Simulation summary

PET-OMAD-S (machine-learned potential) run on ZnCdAl4Se8 (C2) finished: shear modulus (Hill average) = 22.25 GPa, Young's modulus (Hill average) = 55.91 GPa, highest zone-centre vibration of the computed cell = 386.9 cm⁻¹, energy of mixing from CdAl2Se4 and ZnAl2Se4 in the I-4 structure = 3.825 meV/atom, Poisson's ratio (Hill average) = 0.256, longitudinal speed of sound in a polycrystal = 3.902 km/s
PBEsol run on Ga9 Nb2 Zr1 (#12) finished: formation energy = -0.44 eV/atom